Simulation summary

| Formula | Case | Method | Remark | Result |
|---|---|---|---|---|
| an N vacancy near the interface of Si3N4 on the polar faces of Al0.25Ga0.75N | 3.4 Å into the amorphous Si3N4 from interface 1, the metal face, (0001), of Al0.25Ga0.75N against Si3N4, at a site bonded to 3 Si | TASK | one site in one model; includes a wider rearrangement of the stack; the same calculation in HSE06 missed its lab check | Et − Ev (+1/0), Al0.25Ga0.75N 2.70 eV; Et − Ev (0/-1), Al0.25Ga0.75N 2.73 eV |
| near-interface H_i at the Al0.25Ga0.75N(0001)/Al2O3 interface | Ga-face (0001) Al0.25Ga0.75N against a-Al2O3, interface 1, 2.4 Å into the amorphous side, neighbours 1 O (charge +1) or 3 Al (charge -1) | HISS | one site in one model; one charge is only metastable; its depth differs with its charge; the same calculation in HSE06 missed its lab check | Et − Ev (+1/0), Al0.25Ga0.75N 5.28 eV |